Computed values

formula, system, theory, remark, result
a-TiO2 (4.1 OH/nm²), "reaction O-H* + MoO2Cl2 → O-MoO2Cl* + HCl at a full inhibitor layer of trimethoxy(propyl)silane (bound by Si(nPr)(OMe)3 + H* → SiC5H13O2* + CH4O; 2.0 per nm²), 1.46 nm² cell", ωB97M-V//r2SCAN+rVV10, not checked against measurements; one patch of a glass that a learned potential made, reaction energy from the separated reactants to the separated products -0.29 eV
reaction Sc(Me-amd)* + H* → Sc* + HMe-amd* on Sc/Si-terminated ScSi(010) (axes c < a < b), "HMe-amd: N,N'-dimethylacetamidine, Me-amd: N,N'-dimethylacetamidinate", rev-vdW-DF2, this method puts whole depositions too far uphill; the program warned about an electronic state, "surface reaction energy ΔE, each adsorbate in its own cell 2.26 eV"
"hydroxylated ZrO2 (monoclinic) (-111), 4.5 bridging OH/nm^2", "reaction O-H* + (O)2Zr(NMe2)2* → (O)3Zr(NMe2)* + HNMe2 (later ligand exchange; following O-H* + Zr(NMe2)4 → O-Zr(NMe2)3* + HNMe2 and then O-H* + O-Zr(NMe2)3* → (O)2Zr(NMe2)2* + HNMe2; the grafted Zr is bonded to four O of the surface), 1.33 nm² cell", ωB97M-V//r2SCAN+rVV10, not checked against measurements; the initial surface has a lower form, "ΔEr at the best site identified, products at infinite separation 0.80 eV"
surface reaction SiHF* → SiH* + F* on the Si-terminated PtSi(011) surface (axes b < a < c), -, RPBE//rev-vdW-DF2, not checked against measurements, "surface reaction energy ΔE, each adsorbate in its own cell -0.35 eV"
the reaction CNH2* → CNH* + H* on Si/Ti-terminated Ti5Si3(0001), -, optB88-vdW//rev-vdW-DF2, not checked against measurements; the program warned about an electronic state, "surface reaction energy ΔE, each adsorbate in its own cell -1.40 eV"
the reaction Ir(CH2CHCH2)(CO)* → Ir(CO)* + CH2CHCH2* on Al/Ir-terminated IrAl(110), -, RPBE//rev-vdW-DF2, this method puts whole depositions too far uphill, "surface reaction energy ΔE, each adsorbate in its own cell 0.49 eV"
the reaction AlCpCl* → Al(Cp)* + Cl* on Al-terminated Al3Ti(110), -, r2SCAN+rVV10//rev-vdW-DF2, this method puts whole depositions too far uphill, "surface reaction energy ΔE, each adsorbate in its own cell 0.20 eV"
clean ruthenium (0001) surface, "reaction Hf(NMe2)4 → C8H23HfN4* + H* (by C-H scission; Hf(NMe2)4 = tetrakis(dimethylamido)hafnium) at a full inhibitor layer of bis(dimethylamino)dimethylsilane (bound by SiMe2(NMe2)2 → SiC6H17N2* + ½ H2; 1.9 per nm²), less one molecule per cell,, 1.57 nm² cell", rev-vdW-DF2//r2SCAN+rVV10, not checked against measurements, "reaction energy with the products still adsorbed, referenced to the separated reactants -1.31 eV"
"bare CoSi2(111), ending in a Si-Co-Si trilayer", "etch step NF3(g) → F (on 1 Si) + NF2 (near the surface, with no covalent bond to it) (NF3 breaking its N-F bond), 1.10 nm² cell", rev-vdW-DF2//r2SCAN+rVV10, not checked against measurements; the path was followed in a higher electronic state, energy of the product relative to the separated reactants -2.07 eV
decomposition of surface-bound SiH3I to surface-bound SiH3 and iodine adatom on Cu(111), -, RPBE//rev-vdW-DF2, not checked against measurements, "surface reaction energy ΔE, each adsorbate in its own cell -0.96 eV"
"Ge(100)-(2×1), with one H on each dimer atom", "reaction SiH3Me → SiH2Me* + H* (SiH3Me = methylsilane), 1.28 nm² cell", rev-vdW-DF2//r2SCAN+rVV10, not checked against measurements, "reaction energy with the products still adsorbed, referenced to the separated reactants -0.13 eV"
reaction Ir(CH2CHCHCH2)(Cp)* + O* → Ir(Cp)* + CH2CHCHCH2O* on Ir(211), -, optB88-vdW//rev-vdW-DF2, this method puts whole depositions too far uphill, "surface reaction energy ΔE, each adsorbate in its own cell -1.09 eV"
elementary step cyclo[CH2CH2CH2CH2CH2]* → cyclo[CH2CH2CH2CH2CH]* + H* on the Co/Si-terminated CoSi(100) surface, -, RPBE//rev-vdW-DF2, not checked against measurements, "surface reaction energy ΔE, each adsorbate in its own cell 0.45 eV"
reaction Ir(Me-amd)(CO)2* → Ir(CH3NC(CH2)NCH3)(CO)2* + H* on Si-terminated IrSi(011) (axes b < a < c), "Me-amd: N,N'-dimethylacetamidinate", optB88-vdW//rev-vdW-DF2, this method puts whole depositions too far uphill, "surface reaction energy ΔE, each adsorbate in its own cell 0.20 eV"
SiClF(ads) → SiF(ads) + Cl(ads) on Si-terminated NbSi2(10-12), -, r2SCAN+rVV10//rev-vdW-DF2, not checked against measurements, "surface reaction energy ΔE, each adsorbate in its own cell -0.85 eV"
scission of NH3* into NH2* and H* on the (100) face of the δ phase of Ni2Si terminated by Ni (axes b < a < c), -, RPBE//rev-vdW-DF2, not checked against measurements, "surface reaction energy ΔE, each adsorbate in its own cell 0.32 eV"
bare TiN(100), "reaction [C6H6N]* + MoOF4 → F* + [C6H6N]MoOF3* at a full inhibitor layer of aniline (bound by aniline → C6H6N* + ½ H2; 4.5 per nm²), 1.78 nm² cell", optB88-vdW//r2SCAN+rVV10, not checked against measurements; other bonds change too, reaction energy from the separated reactants to the separated products 0.41 eV
surface step Ta(CH3)3Cl2* + SiH3* → Ta(CH3)3Cl* + SiH3Cl* on the silicon-terminated (10-12) face of TaSi2, -, rev-vdW-DF2, this method puts whole depositions too far uphill, "surface reaction energy ΔE, each adsorbate in its own cell 0.38 eV"
amorphous Si3N4 with 4.3 F and 4.3 NH per nm², "reaction SiMe3(NMe2) → SiMe3* + NMe2* (opening one of the surface's Si-N bonds; SiMe3(NMe2) = (dimethylamino)trimethylsilane), 1.16 nm² cell", rev-vdW-DF2//r2SCAN+rVV10, not checked against measurements; its edge-sharing tetrahedra may be unusually reactive; one patch of a glass that a learned potential made; the slab has a lower form, "reaction energy with the products still adsorbed, referenced to the separated reactants -0.70 eV"
"amorphous SiO2 with a methylated surface, used as a model of SiOCH, having 2.8 Si-CH3 and 1.4 OH per square nanometer", "reaction O-H* + Ru(tmm)(CO)3 → O-Ru(CO)3(tmm·H)* (Ru(tmm)(CO)3 = tricarbonyl(trimethylenemethane)ruthenium) at a full inhibitor layer of butyl(dimethylamino)dimethylsilane (bound by SiMe2(nBu)(NMe2) + H* → SiC6H15* + C2H7N; 0.7 per nm²), 1.45 nm² cell", r2SCAN+rVV10, not checked against measurements; one patch of a glass that a learned potential made; the slab may have a lower form, "reaction energy with the products still adsorbed, referenced to the separated reactants 0.05 eV"
clean Ge(001)-(2×1), "reaction Si (adatom) + Ge (top layer) → Si (top layer) + Ge (adatom) (an adatom's exchange into the top layer), 2.56 nm² cell", RPBE//r2SCAN+rVV10, not checked against measurements, "net energy change on reaction, ΔE -0.20 eV; ΔE_rxn, product at the best site found -0.32 eV"
H/Si(100)-(2×1) at one H per dimer atom, "reaction Si-H* + PH2(tBu) → Si-PH(tBu)* + H2 (PH2(tBu) = (tert-butyl)phosphine), 1.18 nm² cell", r2SCAN+rVV10, not checked against measurements, reaction energy from the separated reactants to the separated products -0.35 eV
"fragmentation of surface-bound SiClN(C(CH3)(NCH(CH3)2))(CH(CH3)2) into the adsorbates N,N'-diisopropylacetamidinate and SiCl on the nickel/silicon-terminated (111) face of NiSi", "iPr-amd: N,N'-diisopropylacetamidinate", RPBE//rev-vdW-DF2, not checked against measurements; the surface itself rearranges, "surface reaction energy ΔE, each adsorbate in its own cell -0.76 eV"
reaction between adsorbed acetylacetonate and adsorbed atomic oxygen forming CH3C(O)CHC(CH2)O* and OH* on Rh(211), acac: acetylacetonate, optB88-vdW//rev-vdW-DF2, not checked against measurements, "surface reaction energy ΔE, each adsorbate in its own cell -0.28 eV"
decomposition of surface-bound CH2C to surface-bound CHC and hydrogen adatom on Mo(321), -, optB88-vdW//rev-vdW-DF2, not checked against measurements, "surface reaction energy ΔE, each adsorbate in its own cell -0.70 eV"
clean tungsten (110) surface, "reaction HfCp(NMe2)3 → C11H22HfN3* + H* (by C-H scission; HfCp(NMe2)3 = (cyclopentadienyl)tris(dimethylamido)hafnium) at a full inhibitor layer of acetylacetone (enol) (bound by Hacac → C5H7O2* + ½ H2; 2.7 per nm²), 1.48 nm² cell", r2SCAN+rVV10, "not checked against measurements; a product has no bond to the surface, and might desorb", "reaction energy with the products still adsorbed, referenced to the separated reactants 0.38 eV"
reaction cyclo[CCCHCHCHCH]* → CCHCHCHCHC* on Ru/Si-terminated CsCl-type RuSi(110), -, RPBE//rev-vdW-DF2, not checked against measurements, "surface reaction energy ΔE, each adsorbate in its own cell 1.04 eV"
Al2O3 (amorphous), "reaction Al-O + NH3 → Al-NH2 + H-O of one molecule with one Al-O bond, mean over 3 typical bonds", r2SCAN+rVV10, this method missed its lab check on reaction energies; a learned potential made the glass; the search is unsure in glasses with a metal; at some sites the attacked bond doesn't fully break, "energy of reaction from the separated gas molecule and glass, negative when energetically favored 1.98 eV"
"amorphous Si40O70 (SiOₓ, x = 1.75)", "reaction Si-O + HF → Si-F + H-O of one molecule with one Si-O bond, mean over 3 typical bonds", r2SCAN on r2SCAN+rVV10 geometries, the same calculation in r2SCAN+rVV10 missed its lab check on reaction energies; the glass is a bond-switching model; at some sites the attacked bond doesn't fully break, "energy of reaction from the separated gas molecule and glass, negative when energetically favored 0.63 eV"
reaction Sc(Cp)* → Sc(cyclo[CCHCHCHCH])* + H* on Al/Sc-terminated Al3Sc(111) precovered with 13.8 Al per nm², 1.16 nm² cell, RPBE//rev-vdW-DF2, this method puts whole depositions too far uphill; the surface itself rearranges, "surface reaction energy ΔE, each adsorbate in its own cell 0.66 eV"
SiHI(ads) → SiI(ads) + H(ads) on Si-terminated NiSi2(111), -, optB88-vdW//rev-vdW-DF2, not checked against measurements, "surface reaction energy ΔE, each adsorbate in its own cell -0.23 eV"
decomposition of surface-bound SiI to I* and Si* on Si-terminated Mo3Si (110), -, RPBE//rev-vdW-DF2, not checked against measurements, "surface reaction energy ΔE, each adsorbate in its own cell -0.11 eV"